Computed values

At the DFT (r2SCAN) level, AlVO4 in I-4 shows a hydrostatic pressure coefficient of the energy gap of 360 meV/GPa and a bulk modulus under hydrostatic loading of 5.8 GPa.